DFT results

| Formula | Symmetry | Method | Result |
|---|---|---|---|
| CaSnF6 | R-3 | r²SCAN+rVV10 | crystallographic density D_x 3.79 g/cc; decomposition energy (negative if stable) -71 meV per atom; atomisation energy per atom 4.73 eV atom⁻¹ |
| MgNiB | Pnma | DFT-r2SCAN | spectral width of the hyperbolic region 0.00 eV; C* 13; lightness L* 81; a* -3; CIE 1976 colour parameter b* 13; lowest plasma energy ħω_p over all polarisations 2.87 eV |